{"compound": "Ti₃Mo₃Al₂", "space_group": "R32", "system": "(101̄0) surface plane, 10.2 Å film", "method": "HSE06", "density of states N(E) averaged over approximately E_F ± 0.2 eV [states/eV per atom]": 0.665}
{"compound": "BaThSb₂", "space_group": "R3̄m", "method": "MACE-MPA-0 (machine-learned potential)", "formation enthalpy [eV atom⁻¹]": -1.01}
{"compound": "SnGe7Se7Te", "space_group": "Pmm2", "system": "neutral Ge vacancy (site 1 of 5), 32-atom cell", "method": "PBEsol", "calculated occupied-unoccupied gap [eV]": 0.000}
{"compound": "ZrAuZn₂", "space_group": "Fm3̄m", "method": "PET-OMAD-S (machine-learned potential)", "remark": "without LO-TO splitting", "highest optical phonon frequency at Γ [1/cm]": 218}
{"compound": "BaZn₂AlSn", "space_group": "I4mm", "system": "(100) surface plane, 11.5 Å film", "method": "r2SCAN", "average nearest-neighbour interatomic distance [Å]": 2.819, "film thickness (nucleus to nucleus) [Å]": 9.642, "minimum nearest-neighbour distance [Å]": 2.577}
{"compound": "Y4Zr2As5P", "space_group": "Cm", "method": "BEEF-vdW", "density of states N(E) averaged over approximately E_F ± 0.4 eV [states/eV per atom]": 0.310}
{"compound": "SrHfP₂", "space_group": "R3m", "system": "(112̄0) surface plane, 9.6 Å film", "method": "HISS", "calculated minimum direct energy gap [eV]": 0.617}
{"compound": "CuGa₂Te₄", "space_group": "I4̄2m", "system": "neutral copper monovacancy (V_Cu), 35-atom cell", "method": "HSE06", "density of states N(E) averaged over approximately E_F ± 0.4 eV [states/eV per atom]": 0.292}